Simulation summary

compound & space group & case & functional & remark & result \\
\hline
Ti5Ge3 & P63/mcm & Y substituting for Ti (15-fold site), 1 in 20 & HSE06 & - & density of electronic states g(E) within roughly 0.4 eV on either side of the Fermi level 0.434 states/eV per atom \\
EuRu2P2 & I4/mmm, no. 139 & - & r²SCAN & doubtful: it relaxed to a cell whose proportions differ from the given one's by over 8% & density of electronic states g(E) within roughly 0.4 eV on either side of the Fermi level 0.947 states/eV per atom; spin polarization near E$_{F}$ 67.50 %; largest single-site spin moment (m$_{max}$) 6.845 Bohr magnetons \\
(11$\bar{2}$0) rhombohedral GaInO$_{2}$ surface & R$\bar{3}$m, No. 166 & 6.0 Å thin film & PBEsol & - & E$_{vac}$ − E$_{CBM}$ 4.48 eV \\
Rh3GeBi2 & Cmc21 & (100) surface, 17.4 Å film & PBEsol & - & surface energy σ 0.91 J/m² \\
cubic O$_{2}$Pu & Fm$\bar{3}$m, No. 225 & Cl substituting for O (Cl$_\text{O}$), substitution level 1/16 & PBEsol+U & - & total spin magnetic moment of the cell 33 Bohr magnetons; largest single-site spin moment (m$_{max}$) 4.524 Bohr magnetons \\
orthorhombic Cd$_{2}$SeTe$_{2}$Zn & Cmc2$_{1}$, No. 36 & - & r2SCAN+SOC & - & hole effective mass (harmonic mean over directions) 0.216 m₀ \\
hexagonal As$_{3}$TeY$_{4}$ & P6$_{3}$/mmc, No. 194 & - & LDA & - & density of electronic states g(E) within roughly 0.4 eV on either side of the Fermi level 0.259 states/eV per atom \\
monoclinic AlGe$_{2}$O$_{7}$Y & C2, No. 5 & neutral native Ge interstitial (Ge$_\text{i}$), 33-atom cell, μ$_{i}$ = μ$_{i}$(pure element) & HSE06 & - & E$_{form}$ 4.54 eV \\
hexagonal AgCuMg$_{3}$Y$_{3}$Zn & P$\bar{6}$, No. 174 & neutral Mg on the Y site (Mg$_\text{Y}$), 27-atom cell, μ$_{i}$ = μ$_{i}$(pure element) & r²SCAN & - & E$_{form}$ 0.74 eV \\
(100) tetragonal Al$_{2}$LaNiRh surface & P4/nmm, No. 129 & 4.3 Å thin film & PBEsol & - & surface energy σ 1.31 J/m² \\
BaSr2Ga2Si2 & Immm & - & r²SCAN & - & cell volume per atom 28.2 A^3/atom \\
Ni$_{4}$Sn$_{2}$Sr & - & (101)-oriented film, approximately 8 Å thick, with Pd on the outermost Ni sites & PBEsol & - & density of electronic states g(E) within roughly 0.2 eV on either side of the Fermi level 0.693 states/eV per atom \\
Mn2Fe5Co & I4mm & (100) surface, 7.9 Å film & r²SCAN & doubtful & surface energy σ 2.14 J/m² \\
monoclinic CuGe$_{2}$P$_{3}$ & Cc, No. 9 & B substituting for Ge (B$_\text{Ge}$) (site 1 of 2), substitution level 1/12 & r²SCAN & - & lattice parameter a 6.492 angstrom; cell length b 11.22 angstrom; unit-cell edge length c 6.485 angstrom; average of the 4 shortest interatomic distances from the doping site 2.044 angstrom; ΔV$_{atom}$/V$_{atom}$ -2.958 % \\
(010) monoclinic Li$_{2}$Te$_{3}$U surface & C2/m, No. 12 & 6.4 Å thin film & HSE06 & - & magnetization M 0.33 μ_B/atom \\
(100) tetragonal As$_{2}$MgZr$_{2}$ surface & P4/mbm, No. 127 & 14.6 Å thin film & HSE06 & - & density of electronic states g(E) within roughly 0.2 eV on either side of the Fermi level 0.654 states/eV per atom \\